First-principles data

Within r²SCAN, Sc3InGa2N6 (#38) is found to have a computed largest gap near E_F of 1.195 eV and a computed energy of the lowest unoccupied state relative to the highest occupied state of 1.195 eV.
The point defect Si(Hg) in metacinnabar (HgS) (on 1 of 27 sublattice sites) was studied in r²SCAN (remark: doubtful), where its ΔE_sub equals -0.1 eV.
The point defect Pb(Ga) (9-fold site) in SrPt6Ga4 (#187) (on 1 of 12 sublattice sites) was studied in rVV10 (remark: doubtful: it includes the strain energy of another functional's geometry), where its ΔE_sub equals 2.2 eV.
The (100) surface plane of LuCo2Ge2 (#139) (slab thickness = 3.9 Å) was studied in HISS, where its WF equals 4.4 eV.
Within rMS-RPBEl, Cu3Sn (#221) (remark: doubtful: it includes the strain energy of another functional's geometry) is found to have an E_f of 0.0 eV atom⁻¹. Experiment gives Cu3Sn (phase not stated) a formation enthalpy of -30.1 kJ/mol, or -0.0781 eV/atom.
Within SevenNet-0 (machine-learned potential), the (100) surface plane of TlGaSe2 (#140) (slab thickness = 11.9 Å) is found to have a surface energy γ of 0.1 J m⁻².
Within MS1, Mo substituting for Au in A15 V3Au (Pm-3n) (1 in 8) is found to have a density of states within about 0.4 eV of the Fermi energy of 1.192 states/eV per atom.
The point defect Na(Ti) (7-fold site) in Ti3B4 (#12) (on 1 of 15 sublattice sites) was studied in r²SCAN, where its density of states within about 0.4 eV of the Fermi energy equals 0.392 states/eV per atom.
Within PBE0, the point defect As(S) in Cs2SeS2 (#36) (on 1 of 12 sublattice sites) is found to have a computed largest gap near E_F of 2.273 eV, a computed energy of the lowest unoccupied state relative to the highest occupied state of 2.273 eV, a total magnetic moment per cell of 1 Bohr magnetons and a highest spin magnetic moment among all atomic sites of 0.313 Bohr magnetons.
Within EAM (force field), the (100) surface of WCoNi2 (I4/mmm) (5.2 Å film) is found to have a surface energy γ of 2.1 J m⁻².
A sheet of PtSe2 (R-3m) (3 layers) was studied in rVV10, where its E_vac − E_VBM equals 5.1 eV.
Within HSE, the (11-20) surface plane of CoCu2 (#187) (slab thickness = 3.7 Å) is found to have a magnetization M of 0.7 Bohr magnetons per atom.
The (10-10) surface of BaNi3 (P63/mmc) (10.6 Å film) was studied in r²SCAN, where its mean distance to the closest neighbouring atom equals 2.458 Å, its height difference between the highest and lowest nuclei in the film equals 9.533 Å and its closest atom–atom distance equals 2.289 Å.
Within GGA-PBEsol, the point defect O(i)^{0} in CaPtZnAl2 (#107) (25 atoms/cell) is found to have a density of states within about 0.4 eV of the Fermi energy of 0.432 states/eV per atom.
The (11-20) surface plane of BaCaNi4Ge2 (#187) (slab thickness = 10.2 Å) was studied in r2SCAN+rVV10 (remark: doubtful: it includes the strain energy of another functional's geometry), where its surface energy γ equals 1.4 J m⁻².
Within N12-SX, Al2BAs3 (#119) is found to have a computed lowest direct bandgap of 1.665 eV.